Simulation summary

Within DFT-LDA, L12 Fe3Al [Pm-3m] is found to have a density of states within about 0.4 eV of the Fermi level of 0.889 states/eV per atom, a spin polarisation near the Fermi level of -23.94 % and a largest spin moment on one atom of 2.236 μB. In the lab, Fe3Al (bcc, CsCl superlattice) shows an ordered moment of 2.14 μB (for Fe, Fe II site).
Within DFT (PBEsol), substitutional Ta on the Mg site (Ta_Mg) in akimotoite (MgSiO3) [R-3, No. 148] (1/8 substitution) is found to have a net spin moment of the cell of 3 μB and a largest spin moment on one atom of 1.354 μB.
The (001) surface of Ti2NbSn [Cmcm] (4.7 Å film) was studied in r2SCAN meta-GGA (remark: doubtful: the cells may differ in a second way, such as a distortion that only some of them made, so their differences needn't come from the stated change), where its density of states within about 0.2 eV of the Fermi level equals 1.154 states/eV per atom.
Ta3GeSi5 [C2] was studied in r2SCAN meta-GGA, where its volume equals 15 Å³ per atom.
Within DFT (PBEsol), Ir7Ga [Fm-3m] is found to have a Poisson's ratio (Hill average) of 0.269.
the (101) MoCuAl4 surface [P4/mmm, No. 123] (16.9 Å thick film) was studied in HSE06 hybrid DFT, where its calculated band gap equals 0.0 eV.
the (001) NbRh8 surface [I4/mmm, No. 139] (3.8 Å thick film) was studied in HSE12s, where its density of states within about 0.2 eV of the Fermi level equals 1.141 states/eV per atom.
Within PBEsol+D3(BJ), the (110) ordered Cd0.5Zn0.5Te surface [Pmc21, No. 26] (11.5 Å thick film) is found to have an electron affinity of 3.9 eV.
Within HISS, the (100) surface of NaAg2AsO4 [I-42m] (12.3 Å film) is found to have an electron affinity of 4.7 eV.
Zr substituting for Ca in Ca2Pd3AuAl4 [P-4m2] (1 in 8) was studied in r2SCAN+SOC (remark: doubtful: it includes the strain energy of another functional's geometry), where its substitution energy equals 0.7 eV.
Within BLYP, substitutional Ga on the Ca site (Ga_Ca) (6-fold site) in Ca5Ir3O12 [P-62m, No. 189] (1/10 substitution) is found to have a density of states within about 0.4 eV of the Fermi level of 0.550 states/eV per atom.
Ga6Sn [P4/nbm] was studied in WC (remark: doubtful), where its density of states within about 0.4 eV of the Fermi level equals 0.387 states/eV per atom.